With r²SCAN+rVV10, we obtain for orthorhombic AgGe₂SbTe₄ (space group Fmm2, No. 42) an electrons per atom (filled shells, Ag 4d) of 9.9, a band centre from the Fermi level (filled shells, Ag 4d) of -4.31 eV, an electrons per atom (filled shells, Ge 4s) of 1.9, a band centre from the Fermi level (filled shells, Ge 4s) of -7.71 eV, an electrons per atom (filled shells, Ge 4p) of 2.2 and an electrons per atom (filled shells, Sb 5s) of 1.9.
Calculations on Er(OH)2Cl (space group P21/m) with r²SCAN+rVV10 yield an electrons per atom (filled shells, Cl 3p) of 5.5 and a band centre from the valence band top (filled shells, Cl 3p) of -1.47 eV.
Calculations on InPaBr6 (space group C2/m) with r²SCAN+rVV10 yield an electrons per atom (filled shells, In 5s) of 1.9, a band centre from the valence band top (filled shells, In 5s) of -2.09 eV, an electrons per atom (filled shells, In 5p) of 0.8, an electrons per atom (filled shells, Pa 6d) of 2.6, an electrons per atom (filled shells, Pa 5f) of 1.6 and a band centre from the valence band top (filled shells, Pa 5f) of -1.79 eV.
With r²SCAN+rVV10, we obtain for monoclinic VNb₂FeSe₁₀ (space group Pm, No. 6) an electrons per atom (filled shells, Fe 3d) of 6.4, a band centre from the Fermi level (filled shells, Fe 3d) of -3.52 eV, an electrons per atom (filled shells, Nb 4d) of 4.0, an electrons per atom (filled shells, V 3d) of 3.8, a band centre from the Fermi level (filled shells, V 3d) of -2.05 eV and an electrons per atom (filled shells, Se 4p) of 4.3.
Calculations on orthorhombic CsMoO₆I (space group Pna2₁, No. 33) with r²SCAN yield an electrons per atom (filled shells, Cs 5p) of 6.0, a band centre from the valence band top (filled shells, Cs 5p) of -5.69 eV, an electrons per atom (filled shells, Mo 4d) of 3.4, a band centre from the valence band top (filled shells, Mo 4d) of -3.87 eV, an electrons per atom (filled shells, I 5p) of 2.2 and a band centre from the valence band top (filled shells, I 5p) of -4.90 eV.
Calculations on TaW4Ir5 (space group P4/mmm) with r²SCAN yield an electrons per atom (filled shells, Ta 5d) of 4.0, a band centre from the Fermi level (filled shells, Ta 5d) of -2.77 eV, an electrons per atom (filled shells, W 5d) of 4.9, a band centre from the Fermi level (filled shells, W 5d) of -3.27 eV, an electrons per atom (filled shells, Ir 5d) of 7.8 and a band centre from the Fermi level (filled shells, Ir 5d) of -3.62 eV.
Calculations on monoclinic Al₄La₃Ge₂ (space group C2/m, No. 12) with r²SCAN yield an electrons per atom (filled shells, Ge 4s) of 1.2, a band centre from the Fermi level (filled shells, Ge 4s) of -9.20 eV, an electrons per atom (filled shells, Ge 4p) of 3.0 and a band centre from the Fermi level (filled shells, Ge 4p) of -2.89 eV.
With r²SCAN, we obtain for monoclinic Ga₄Cu₂Y₃ (space group C2/m, No. 12) an electrons per atom (filled shells, Ga 4p) of 2.4 and a band centre from the Fermi level (filled shells, Ga 4p) of -2.53 eV.
Calculations on triclinic C₁₆H₁₂N₂S (space group P1̄, No. 2) with r²SCAN+rVV10 yield an electrons per atom (filled shells, S 3p) of 3.9 and a band centre from the valence band top (filled shells, S 3p) of -3.37 eV.
With r²SCAN, we obtain for MgAl2 (space group P63/mmc) an electrons per atom (filled shells, Al 3p) of 2.5 and a band centre from the Fermi level (filled shells, Al 3p) of -3.81 eV.
Calculations on orthorhombic ZrBi₂O₅ (space group Pnma, No. 62) with r²SCAN yield an electrons per atom (filled shells, Bi 6s) of 1.8, a band centre from the valence band top (filled shells, Bi 6s) of -8.72 eV, an electrons per atom (filled shells, Bi 6p) of 1.3, a band centre from the valence band top (filled shells, Bi 6p) of -4.39 eV, an electrons per atom (filled shells, Zr 4d) of 1.7 and a band centre from the valence band top (filled shells, Zr 4d) of -3.99 eV.
Calculations on Mg2V2O7 (space group C2/c) with r²SCAN yield an electrons per atom (filled shells, V 3d) of 2.9, a band centre from the valence band top (filled shells, V 3d) of -3.03 eV, an electrons per atom (filled shells, O 2p) of 5.0 and a band centre from the valence band top (filled shells, O 2p) of -1.95 eV.
With r²SCAN, we obtain for tetragonal In₈FeY₂ (space group P4/mmm, No. 123) an electrons per atom (filled shells, Y 4d) of 2.4, a band centre from the Fermi level (filled shells, Y 4d) of -2.32 eV, an electrons per atom (filled shells, Fe 3d) of 6.8, a band centre from the Fermi level (filled shells, Fe 3d) of -2.55 eV, an electrons per atom (filled shells, In 5s) of 1.1 and a band centre from the Fermi level (filled shells, In 5s) of -5.73 eV.
Calculations on Y3Co2 (space group Cmmm) with r²SCAN yield an electrons per atom (filled shells, Y 4d) of 2.1, a band centre from the Fermi level (filled shells, Y 4d) of -1.57 eV, an electrons per atom (filled shells, Co 3d) of 7.9 and a band centre from the Fermi level (filled shells, Co 3d) of -2.22 eV.
With r²SCAN, we obtain for YAm6O12 (space group R-3) an electrons per atom (filled shells, O 2p) of 4.7 and a band centre from the Fermi level (filled shells, O 2p) of -3.65 eV.
Calculations on orthorhombic Ga₂PtMgCa (space group Imm2, No. 44) with r²SCAN yield an electrons per atom (filled shells, Pt 5d) of 9.2, a band centre from the Fermi level (filled shells, Pt 5d) of -3.43 eV, an electrons per atom (filled shells, Ga 4s) of 1.4, a band centre from the Fermi level (filled shells, Ga 4s) of -6.42 eV, an electrons per atom (filled shells, Ga 4p) of 2.7 and a band centre from the Fermi level (filled shells, Ga 4p) of -2.76 eV.